Calculated properties

a-In-Zn-O (cation ratio In:Zn = 1:1), O atom (neighbours Zn at 1.92 Å (which has 4 O), Zn at 2.01 Å (4 O), In at 2.22 Å (5 O), In at 2.27 Å (6 O)), defect-free, quenched sample 7, 1 eV broadening, energy scale calibrated to ZnO's measured peak by r2SCAN with a full core hole (remark: not checked against measurements; a learned potential made the glass) → O K-edge XAS peak cross-section (1st of 3 peaks) 0.85 Mb, peak absorption cross section at the oxygen K edge (2nd peak out of 3) 1.01 Mb, peak absorption cross section σ_peak at the oxygen K edge (3rd peak out of 3) 0.53 Mb
a Ge dangling bond (backed by three O) with added H near the interface of GeO2 on Ge(111), 5.9 Å into the amorphous GeO2 from interface 2 by HSE06 (remark: one site in one model; its depth differs with its charge; a lower structure may be missing; not checked against measurements) → binding energy of H relative to an interstitial H 4.7 Å into the amorphous GeO₂, EF at the valence-band maximum of Ge (positive = bound) 0.59 eV, H binding energy (positive if bound) relative to interstitial H 4.7 Å into amorphous GeO₂, Fermi level at mid-gap of Ge 1.25 eV